Calculated properties

When ThCoSb in Pnma (no spin) is calculated with DFT-r2SCAN, the volume is 22.8 Å³ per atom.